Calculated properties

## monoclinic C15H12N2O (space group P2_1)
r2SCAN+rVV10 results
Vzz at the O nucleus: -17.8 ×10²¹ V/m²
O-site field-gradient asymmetry parameter: 0.25
size of the O NMR quadrupolar coupling CQ: 11.0 MHz
maximum oxygen nuclear quadrupole resonance (NQR) frequency: 3.26 MHz

## hexagonal Hf4ZnC2S (space group P-6m2)
r²SCAN results
Vzz at the S nucleus: 3.62 ×10²¹ V/m²
S-site field-gradient asymmetry parameter: 0.00
size of the S NMR quadrupolar coupling CQ: 6.08 MHz
maximum sulfur nuclear quadrupole resonance (NQR) frequency: 3.04 MHz

## rhombohedral Ir3Te2Se6 (space group R-3)
r²SCAN results
density of states at the Fermi level: 0.38 per eV per atom

## tetragonal Sc4In2O (space group I4/mmm)
r²SCAN results
ε2^inter(0.5 eV): 14
ε2^inter(0.75 eV): 35
ε2^inter(1 eV): 41
ε2^inter(1.25 eV): 38
ε2^inter(1.5 eV): 24
ε2^inter(2 eV): 14

## trigonal SbSeF (space group P3m1)
r2SCAN with spin–orbit coupling results
valence-band spin splitting: 94 meV
spin splitting ΔCB: 21 meV
k-linear conduction-band spin-splitting coefficient: 0.62 eV Å

## orthorhombic HfIr6Zn5 (space group Cmmm)
r²SCAN results
L*: 74
a*: 0.00
color parameter b*: 0.00
C*: 0.00

## orthorhombic CaLaNi2In4 (space group Amm2)
r²SCAN results
ħω_p (intraband, unscreened): 3.43 eV
lowest principal unscreened plasma frequency: 3.36 eV
ħω of the lowest plasmon: 12.09 eV
solar absorptance of an opaque sample: 43 %
luminous transmittance of a 10 nm thick film: 23 %
width of the hyperbolic region: 0.00 eV

## MgMn2(BO3)2 (space group R3)
r2SCAN+U shifted to the HSE06 gap results
direct absorption onset at α = 1 μm⁻¹: 5.37 eV
calculated absorption onset energy minus bandgap: 0.91 eV
direct absorption onset at α = 10 μm⁻¹: 5.48 eV
direct-transition absorption coefficient α(589 nm): 0.00 per μm
ideal solar cell efficiency for a 0.5 μm thick absorber with direct absorption only: 0.0 %

## orthorhombic SrPd4As2 (space group Cmmm)
r²SCAN results
L*: 73
a*: 5
color parameter b*: 0.00
C*: 5

## trigonal RbFeTeO6 (space group P312)
HSE results
calculated E_gap: 2.69 eV

## In3V2F9 (space group R-3c)
r2SCAN+U results
occupation n_2p per F atom: 5.6
occupied F 2p band center relative to the valence band maximum: -4.72 eV

## rhombohedral CuSn2TeS3 (space group R-3m)
r2SCAN+rVV10 results
conduction-band effective mass: 0.97 mₑ